At the HSE06 level, Na on Zn's site next to Na on Zn's site in zinc-blende ZnS (F-43m) (in its lowest form at each charge) (remark: not checked against measurements) shows a change in formation energy at a hydrostatic volume change of -1.5% (charge 0) of 156 meV, a change in formation energy at a hydrostatic volume change of +1.5% (charge 0) of -168 meV, a change in formation energy at -2% biaxial strain in the (001) plane in the most favourable orientation (charge 0) of -44 meV, a change in formation energy at +2% biaxial strain in the (001) plane in the most favourable orientation (charge 0) of -295 meV, a change in formation energy at -1% strain under uniaxial stress along [110] in the most favourable orientation (charge 0) of -55 meV and a change in formation energy at +1% strain under uniaxial stress along [110] in the most favourable orientation (charge 0) of -77 meV.
At the HSE06 level, the Mg_{Sc}–V_{O} center in bixbyite Sc2O3 (in its lowest form at each charge) (remark: the supercell may bias an open shell's anisotropy; not checked against measurements) shows a change in formation energy at a hydrostatic volume change of -1.5% (charge 0) of -28 meV, a change in formation energy at a hydrostatic volume change of +1.5% (charge 0) of 18 meV, a change in formation energy at -2% biaxial strain in the (001) plane in the most favourable orientation (charge 0) of -84 meV, a change in formation energy at +2% biaxial strain in the (001) plane in the most favourable orientation (charge 0) of -9 meV, a change in formation energy at -1% strain under uniaxial stress along [110] in the most favourable orientation (charge 0) of -25 meV and a change in formation energy at +1% strain under uniaxial stress along [110] in the most favourable orientation (charge 0) of -12 meV.
At the HSE06 level, the Y_{Hf}–Y_{Hf} center in HfO2 (Pca21) (in its lowest form at each charge) (remark: the pair may not be bound; not checked against measurements) shows a change in formation energy at a hydrostatic volume change of -1.5% (charge -2, Fermi level at the valence band top) of 320 meV, a change in formation energy at a hydrostatic volume change of +1.5% (charge -2, Fermi level at the valence band top) of -301 meV, a change in formation energy at -2% biaxial strain in the (001) plane (charge -2, Fermi level at the valence band top) of 510 meV, a change in formation energy at +2% biaxial strain in the (001) plane (charge -2, Fermi level at the valence band top) of -490 meV, a change in formation energy at -1% strain under uniaxial stress along [100] (charge -2, Fermi level at the valence band top) of 35 meV and a change in formation energy at +1% strain under uniaxial stress along [100] (charge -2, Fermi level at the valence band top) of -30 meV.
At the HSE06 level, Ga on Sn's site next to Nb on Sn's site in rutile SnO2 (P42/mnm) (in its lowest form at each charge) (remark: the supercell may bias an open shell's anisotropy; not checked against measurements) shows a change in formation energy at a hydrostatic volume change of -1.5% (charge +1, Fermi level at the valence band top) of -102 meV, a change in formation energy at a hydrostatic volume change of +1.5% (charge +1, Fermi level at the valence band top) of 89 meV, a change in formation energy at -2% biaxial strain in the (001) plane (charge +1, Fermi level at the valence band top) of -139 meV, a change in formation energy at +2% biaxial strain in the (001) plane (charge +1, Fermi level at the valence band top) of 80 meV, a change in formation energy at -1% strain under uniaxial stress along [100] (charge +1, Fermi level at the valence band top) of -15 meV and a change in formation energy at +1% strain under uniaxial stress along [100] (charge +1, Fermi level at the valence band top) of 9 meV.
At the HSE06 level, the N_{O}–Sr_{Hf} center in ZrHfO4 (Pc) (an ordered alloy, in its lowest form at each charge) (remark: the supercell may bias an open shell's anisotropy; not checked against measurements) shows a change in formation energy at a hydrostatic volume change of -1.5% (charge 0) of 338 meV, a change in formation energy at a hydrostatic volume change of +1.5% (charge 0) of -332 meV, a change in formation energy at -2% biaxial strain in the (001) plane (charge 0) of 446 meV, a change in formation energy at +2% biaxial strain in the (001) plane (charge 0) of -455 meV, a change in formation energy at -1% strain under uniaxial stress along [100] (charge 0) of 95 meV and a change in formation energy at +1% strain under uniaxial stress along [100] (charge 0) of -95 meV.
According to HSE06, Al on Si's site next to Ga on Si's site in α-quartz SiO2 (P3221) (in its lowest form at each charge) (remark: the pair may not be bound; not checked against measurements) has a change in formation energy at a hydrostatic volume change of -1.5% (charge -2, Fermi level at the valence band top) of 50 meV, a change in formation energy at a hydrostatic volume change of +1.5% (charge -2, Fermi level at the valence band top) of -53 meV, a change in formation energy at -2% biaxial strain in the (001) plane (charge -2, Fermi level at the valence band top) of 154 meV, a change in formation energy at +2% biaxial strain in the (001) plane (charge -2, Fermi level at the valence band top) of -179 meV, a change in formation energy at -1% strain under uniaxial stress along [100] in the most favourable orientation (charge -2, Fermi level at the valence band top) of 26 meV and a change in formation energy at +1% strain under uniaxial stress along [100] in the most favourable orientation (charge -2, Fermi level at the valence band top) of -77 meV.
According to HSE06, Sc_{Al} in alpha-Al2O3 (in its lowest form at each charge) (remark: not checked against measurements) has a change in formation energy at a hydrostatic volume change of -1.5% (charge 0) of 190 meV, a change in formation energy at a hydrostatic volume change of +1.5% (charge 0) of -184 meV, a change in formation energy at -2% biaxial strain in the (001) plane (charge 0) of 451 meV, a change in formation energy at +2% biaxial strain in the (001) plane (charge 0) of -428 meV, a change in formation energy at -1% strain under uniaxial stress along [100] in the most favourable orientation (charge 0) of 77 meV and a change in formation energy at +1% strain under uniaxial stress along [100] in the most favourable orientation (charge 0) of -77 meV.
At the HSE06 level, the C_{O}–Hf_{Ga} center in beta-Ga2O3 (in its lowest form at each charge) (remark: not checked against measurements) shows a change in formation energy at a hydrostatic volume change of -1.5% (charge -1, Fermi level at the valence band top) of 301 meV, a change in formation energy at a hydrostatic volume change of +1.5% (charge -1, Fermi level at the valence band top) of -296 meV, a change in formation energy at -2% biaxial strain in the (001) plane (charge -1, Fermi level at the valence band top) of 605 meV, a change in formation energy at +2% biaxial strain in the (001) plane (charge -1, Fermi level at the valence band top) of -679 meV, a change in formation energy at -1% strain under uniaxial stress along [100] (charge -1, Fermi level at the valence band top) of 76 meV and a change in formation energy at +1% strain under uniaxial stress along [100] (charge -1, Fermi level at the valence band top) of -74 meV.
At the HSE06 level, the Sc_{Zr}–Ta_{Zr} center in monoclinic ZrO2 (in its lowest form at each charge) (remark: the supercell may bias an open shell's anisotropy; not checked against measurements) shows a change in formation energy at a hydrostatic volume change of -1.5% (charge -1, Fermi level at the valence band top) of -38 meV, a change in formation energy at a hydrostatic volume change of +1.5% (charge -1, Fermi level at the valence band top) of 58 meV, a change in formation energy at -2% biaxial strain in the (001) plane (charge -1, Fermi level at the valence band top) of -13 meV, a change in formation energy at +2% biaxial strain in the (001) plane (charge -1, Fermi level at the valence band top) of 29 meV, a change in formation energy at -1% strain under uniaxial stress along [100] (charge -1, Fermi level at the valence band top) of 26 meV and a change in formation energy at +1% strain under uniaxial stress along [100] (charge -1, Fermi level at the valence band top) of -26 meV.
According to HSE06, the Be_{B}–C_{N} center in cubic BN (in its lowest form at each charge) (remark: not checked against measurements) has a change in formation energy at a hydrostatic volume change of -1.5% (charge -1, Fermi level at the valence band top) of 181 meV, a change in formation energy at a hydrostatic volume change of +1.5% (charge -1, Fermi level at the valence band top) of -181 meV, a change in formation energy at -2% biaxial strain in the (001) plane in the most favourable orientation (charge -1, Fermi level at the valence band top) of 243 meV, a change in formation energy at +2% biaxial strain in the (001) plane in the most favourable orientation (charge -1, Fermi level at the valence band top) of -581 meV, a change in formation energy at -1% strain under uniaxial stress along [110] in the most favourable orientation (charge -1, Fermi level at the valence band top) of 14 meV and a change in formation energy at +1% strain under uniaxial stress along [110] in the most favourable orientation (charge -1, Fermi level at the valence band top) of -164 meV.